Simulation summary

compound & space group & theory & lowest zone-center optical phonon frequency (negative if imaginary) [cm-1] \\
\hline
Ca2ScSe3 & Immm & rVV10 & 103.0 \\
Cs3Fr2H6Na & Cm & HISS & -123.6 \\